Simulation summary

MgCoZn12 (C2/m), (110) surface, 11.7 Å film by DFT (LDA) → work function 3.63 eV
BaCuGeSr(11-20) surface (No. 160), 8.6 Å slab by EV93 → work function 2.30 eV
F2TlV, (11-20)-oriented slab, thickness ≈ 10 Å, indices referred to the ordered cell by DFT-PBEsol → work function 3.22 eV
S6Sc5(010) surface (No. 12), 5.4 Å slab by DFT (r2SCAN) → work function 3.42 eV
La4Mg3Y(110) surface (No. 123), 13.6 Å slab by r2SCAN+SOC → work function 3.03 eV
Hf3Zr2CN4 (I4mm), (110) surface, 9.1 Å film by DFT (r2SCAN) → work function 2.14 eV
MgSr5(10-10) surface (No. 155), 8.1 Å slab by DFT-PBEsol → work function 2.63 eV
InNiY2, (110)-oriented slab, thickness ≈ 7 Å, indices referred to the ordered cell, Ga substituted for the outermost In by DFT-PBEsol → work function 3.27 eV
Pd5Sn(100) surface (No. 12), 12.4 Å slab by r2SCAN+SOC → work function 4.58 eV
CaPb(110) surface (No. 123), 10.1 Å slab by DFT (r2SCAN) (remark: doubtful) → work function 2.87 eV
Co2MgNb(110) surface (No. 123), 4.3 Å slab by DFT (r2SCAN) (remark: doubtful) → work function 4.09 eV
TaZn3(10-10) surface (No. 194), 11.9 Å slab by r2SCAN+SOC → work function 4.46 eV
HfN2Ti(11-20) surface (No. 194), 7.7 Å slab by hybrid DFT (HSE06) → work function 3.49 eV
Ag5HfMg4(101) surface (No. 123), 12.5 Å slab by DFT (r2SCAN) → work function 3.86 eV
PtPdZn4, (100) film, about 8 Å thick (on the ordered crystal's own axes), with Cd for the outermost Zn by hybrid DFT (HSE06) → work function 3.53 eV
AuSn2 (C2/c), (001) surface, 10.7 Å film by DFT (LDA) → work function 4.59 eV